Computed values

Cr migration by the interstitial mechanism in 4H-SiC (P63mc) (path: the lowest for long-range travel within one plane, charge 0) was studied in r²SCAN (remark: a change of spin could lower the barrier; the supercell may bias an open shell's anisotropy; not checked against measurements), where its dE_m/dε for in-plane biaxial strain, (001) plane (ε > 0 in tension) equals 47 meV/%, its smallest signed change in migration barrier per unit tensile strain over all orientations, uniaxial stress along [100] equals -13 meV/% and its upper limit over orientations of the slope of hopping barrier versus tensile strain, uniaxial loading along [100] equals 53 meV/%.

Fe migration by the interstitial mechanism in HfO2 (Pca21) (path: the lowest for long-range travel along one line, charge +3) was studied in r²SCAN (remark: a change of spin could lower the barrier; a rival form or path lies close; the supercell may bias an open shell's anisotropy; not checked against measurements), where its dE_m/dε for in-plane biaxial strain, (001) plane (ε > 0 in tension) equals 86 meV/% and its change in migration barrier per unit tensile strain, uniaxial stress along [100] equals 69 meV/%.

N migration by the interstitial mechanism in wurtzite ZnO (P63mc) (path: the lowest for long-range travel, charge +1) was studied in r²SCAN (remark: a rival form or path lies close; the supercell may bias an open shell's anisotropy; not checked against measurements), where its dE_m/dε for in-plane biaxial strain, (001) plane (ε > 0 in tension) equals 47 meV/%, its smallest signed change in migration barrier per unit tensile strain over all orientations, uniaxial stress along [100] equals 0 meV/% and its upper limit over orientations of the slope of hopping barrier versus tensile strain, uniaxial loading along [100] equals 37 meV/%.

Diffusion of interstitial manganese in ordered Hf₀.₅Zr₀.₅O₂ (Pc) (an ordered alloy, path: the lowest for long-range travel along one line, charge +3) was studied in HSE (remark: a rival form or path lies close; the supercell may bias an open shell's anisotropy; not checked against measurements), where its dE_m/dε for in-plane biaxial strain, (001) plane (ε > 0 in tension) equals -34 meV/% and its change in migration barrier per unit tensile strain, uniaxial stress along [100] equals -43 meV/%.